| formula | system | theory | remark | result |
|---|---|---|---|---|
| bare (110)-oriented RuAl surface | ordered monolayer of the thiol C11H24S (R-SH → RS* + ½ H2, R = undecyl), grafting density 5.32 molecules/nm², 2 per simulation cell | rev-vdW-DF2 | not checked against measurements; r2SCAN+rVV10's magnetism here may be an artefact | ΔE_rxn per molecule (vs uncoated surface + gas, negative if favourable) -2.84 eV; areal reaction energy ΔE/A (uncoated surface and gas as reference, ΔE < 0 favorable) -15.1 eV/nm²; bare-surface work function Φ_0 4.94 eV |
| clean Cu(100) single-crystal surface | ordered monolayer of the alcohol C8H18O (R-OH → RO* + ½ H2, R = octyl), grafting density 5.26 molecules/nm², 2 per simulation cell | BEEF-vdW on rev-vdW-DF2 geometries | not checked against measurements | ΔE_rxn per molecule (vs uncoated surface + gas, negative if favourable) -0.48 eV; bare-surface work function Φ_0 4.73 eV |
| monoclinic ZrO2(-111) hydroxylated to 4.5 bridging OH nm⁻² | ordered monolayer of the aminosilane C16H37NSi (O-H* + R-SiMe2(NMe2) → O-SiMe2R* + HNMe2, R = dodecyl), grafting density 2.25 molecules/nm², 1 per simulation cell | r²SCAN+rVV10 on rev-vdW-DF2 geometries | not checked against measurements; includes a rearrangement of the surface | ΔE_rxn per molecule (vs uncoated surface + gas, negative if favourable) -1.81 eV |
| bare tetragonal SrTiO3(001), TiO2-ended | ordered monolayer of the thiol C6H6S (R-SH → RS* + H*, R = phenyl, H* on a surface anion), grafting density 3.3 molecules/nm², 1 per simulation cell | optB88-vdW on rev-vdW-DF2 geometries | not checked against measurements | ΔE_rxn per molecule (vs uncoated surface + gas, negative if favourable) -1.63 eV |
| bare wurtzite ZnO(10-10) | ordered monolayer of the carboxylic acid C7HF5O2 (R-COOH → RCOO* + H*, R = pentafluorophenyl, H* on a surface anion), 2.39 molecules per nm², 2 per cell | BEEF-vdW on rev-vdW-DF2 geometries | not checked against measurements | ΔE_rxn per molecule (vs uncoated surface + gas, negative if favourable) -2.51 eV |
| bare (10-10)-oriented AlN surface | ordered monolayer of the thiol C12H23F3S (R-SH → RS* + H*, R = 12,12,12-trifluorododecyl, H* on a surface anion), grafting density 3.24 molecules/nm², 1 per simulation cell | r²SCAN+rVV10 on rev-vdW-DF2 geometries | not checked against measurements | ΔE_rxn per molecule (vs uncoated surface + gas, negative if favourable) -4.13 eV |
| bare Al(111) | ordered monolayer of the thiol C2H6S (R-SH → RS* + ½ H2, R = ethyl), 4.15 molecules per nm², 2 per cell | r²SCAN+rVV10 on rev-vdW-DF2 geometries | not checked against measurements; a thicker slab binds a little more weakly | ΔE_rxn per molecule (vs uncoated surface + gas, negative if favourable) -1.21 eV |
| clean Ag(111) single-crystal surface | ordered monolayer of the carboxylic acid C13H10O2 (R-COOH → RCOO* + ½ H2, R = biphenyl-4-yl), grafting density 3.97 molecules/nm², 2 per simulation cell | BEEF-vdW on rev-vdW-DF2 geometries | not checked against measurements | ΔE_rxn per molecule (vs uncoated surface + gas, negative if favourable) -0.57 eV; bare-surface work function Φ_0 4.64 eV |